DFT results

Task: estimate the r²SCAN on r²SCAN+rVV10 geometries result for a surface Ge atom (bonded to Si and 2 Ge, and to Si of the adsorbate; 0.4 Å below the adsorbate-free surface's top heavy atom) beside intact adsorbed Si2Cl6 on bare Si0.5Ge0.5(100), with buckled dimers (p(2×2)) (coverage 0.82 per nm²) (remark: one random arrangement of the alloy; at best metastable, as a reacted form is lower).
Answer: ground-state Bader charge of Ge -0.10 e and atoms-in-molecules (AIM) charge on Ge with the core vacancy present and its charge counted -0.62 e

Q: What does HSE06 hybrid DFT give for a ruthenium-on-tin substitution in cassiterite (SnO₂) (total magnetic moment 3 μB for q = +1 and 2 μB for q = 0) (remark: such energies were too low in their lab check)?
A: The vertical luminescence energy for conduction-band electron capture, initial defect charge +1 is 0.81 eV, the vertical absorption energy for exciting an electron from the defect at charge 0 to the conduction band is 2.18 eV, the vertical emission energy for radiative capture of a hole by the defect in charge state 0 is 0.68 eV and the vertical optical transition energy for hole ionization at q = +1 is 2.05 eV.